Computed values

crystal & space group & system & method & remark & result \\
\hline
one Li atom on free-standing single-layer 1H-MoS2 with a lone substitutional Nb on one Mo position & - & at its landing site & r²SCAN+rVV10 & this method missed its lab check & distance from the sheet's mid-plane 3.03 Å \\
surface reaction WOCl4(ads) + SiI3(ads) → WOCl3(ads) + SiClI3(ads) on Si-terminated tetragonal WSi2(112) & - & - & harmonic transition-state theory on rev-vdW-DF2 & this method missed its lab check on barriers; close to its periodic image, so may depend on the cell's size; the barrier may be far too high, as the path may not begin at the reactant's lowest pose; only an estimate, as no saddle converged; further bonds break past the saddle & log10 of the forward rate constant in s⁻¹ (200 °C, per site at unit coverages) 1.9; log10 of the forward rate constant in s⁻¹ (300 °C, per site at unit coverages) 3.8; log10 of the forward rate constant in s⁻¹ (400 °C, per site at unit coverages) 5.2 \\
zinc blende SiGe & - & H in an interstitial position (H_i), an ordered alloy, charge 0, spin 1/2, about C3v symmetry, nucleus: Si with 4 Ge at 2.40 to 2.42 Å, 2.41 Å from the atom with the most spin, mean of 3 alike & HSE06 hybrid DFT & this charge is never the stable one; probably depends on the cell's size; sensitive to the k-mesh & net spin on the atom (in its Voronoi cell) 0.025 electrons; net p spin on the atom (in its PAW sphere) 0.007 electrons; net d spin on the atom (in its PAW sphere) 0.002 electrons \\
non-plasma ALD of ruthenium on (0001)-oriented ruthenium with N2H4 dosed after each Ru(C6H6)(tmm) pulse & - & doses: 10 Pa for 2 s then 100 Pa for 10 s, with 5 s purges, tmm: trimethylenemethane & a mean-field microkinetic model on rev-vdW-DF2 (worse than guessing on published processes) & this model missed its lab check; the model has no sink for the precursor's carbon, so any that stays limits growth; self-limited growth & net Ru growth per cycle (400 °C) 3.3 atoms/nm² \\
gaseous AlFBr & - & name: bromofluoroaluminium & ωB97M-V//ωB97X-D3(BJ) & - & adiabatic ionization energy 7.95 eV \\
the gas-phase dissociative ionization e⁻ + HfCp(OMe) → Hf(OMe) + Cp⁺ + 2 e⁻ & - & - & r²SCAN-D4//ωB97X-D3(BJ) & not checked against measurements & thermochemical threshold energy at 0 K 12.49 eV \\
thermal ALD of NiSi on Ni/Si-terminated NiSi(111) from Ni(CO)4, then SiH4 & - & doses: 10 Pa for 2 s then 100 Pa for 10 s, with 5 s purges & a mean-field microkinetic model on r²SCAN+rVV10//rev-vdW-DF2 (worse than guessing on published processes) & this model missed its lab check; growth from the precursor alone may be false; the model has no sink for the precursor's carbon, so any that stays limits growth; no growth of NiSi, with solid C favoured; that may be false, as this functional puts deposition too far uphill; not yet steady & net Ni growth per cycle (100 °C) 0.00 atoms/nm²; net Si growth per cycle (100 °C) 0.00 atoms/nm² \\
β-Si3N4 & #176 & H–vacancy defect pair (H_i–V_N), charge +1, spin 1/2, on the N site with 3 Si at a mean 1.73 Å, about Cs symmetry, nucleus: N with 3 Si at 1.71 to 1.75 Å, 1.71 Å from the atom with the most spin, mean of 2 alike & DD-PBE0 on HSE06 geometries & this charge is never the stable one & isotropic ¹⁴N hyperfine coupling a 11.4 MHz; axial ¹⁴N hyperfine coupling b (A∥ = a + 2b) 2.07 MHz; quadrupole coupling eQVzz/h of ¹⁴N -2.29 MHz; net spin on the atom (in its Voronoi cell) 0.041 electrons \\
tetragonal (P42/nmc) Hf0.5Zr0.5O2 doped with Mg on 3.12% of the cation sites, with compensating vacancies on 1.56% and uncompensated vacancies on 3.12% of the O sites & - & stress-free, Zr16Hf15MgO61 SQS supercell, one configuration & HSE06 hybrid DFT & not checked against measurements; the tetragonal cell is distorted, and is tetragonal only on average & shortest edge of the pseudocubic cell 5.072 Å; middle edge of the pseudocubic cell 5.081 Å; longest edge of the pseudocubic cell 5.165 Å \\
solute Si(AsH2)(SiH3)(OH)-SiH3 in liquid H2O & - & reactant, before attack at the bond written as a dash & B3LYP-D4/C-PCM & - & Si-Si distance (bond to the leaving group) 2.354 Å \\
the reaction PH* → H* + P* on Al/Ni-terminated NiAl(110) & - & - & harmonic transition-state theory on RPBE//rev-vdW-DF2 & - & log10 of the forward rate constant in s⁻¹ (200 °C) 10.8; log10 of the forward rate constant in s⁻¹ (300 °C) 11.3; log10 of the forward rate constant in s⁻¹ (400 °C) 11.7; log10 of the backward rate constant in s⁻¹ (300 °C, per site at unit coverages) 9.6 \\
initially bare Ni(100), after adsorbing 4.2 S per nm² & - & removal of one surface atom as Ni(g), 0.96 nm² cell & RPBE//r²SCAN+rVV10 & not checked against measurements; an upper bound; its electronic state is in doubt & removal energy (at the easiest site found, with any ligands taken from the surface) 4.96 eV \\
otherwise clean Si(001)-2×1, with one Sb atom in the nearest like top site that isn't bonded to the site & - & reaction Cl* + H* → HCl(g) (recombinative desorption) at the two atoms of one dimer (Si-Cl and Si-H), 2.36 nm² cell & rev-vdW-DF2//r²SCAN+rVV10 & not checked against measurements & reaction energy (to the separated products) 2.71 eV; reaction energy (to the adsorbed products, before desorption) 2.42 eV; desorption energy of the gaseous product 0.29 eV \\
BaTiO3 perovskite & - & Cm-symmetry film with +2% equibiaxial strain in the (110) plane & DFT-LDA & not checked against measurements & strain energy relative to the stress-free cell 43.8 meV per formula unit; mean in-plane stress (positive if tensile) 5.4 GPa \\
low-density a-InGaZnO4 (ρ = 5.53 g/cm³) & - & O atom (neighbours Ga at 1.86 Å (which has 4 O), Zn at 1.93 Å (4 O), In at 2.05 Å (5 O)), sample 3, generated by quenching, no defect introduced & r2SCAN meta-GGA & not checked against measurements; a learned potential made the glass & initial-state O 1s binding-energy shift (relative to its element's mean in the defect-free film) -0.26 eV \\
gaseous Ir(MeCp)(C2H4)2 & - & name: bis(ethylene)(methylcyclopentadienyl)iridium & ωB97M-V//ωB97X-D3(BJ) & not checked against measurements & vertical ionization energy 7.44 eV; adiabatic ionization energy 6.85 eV \\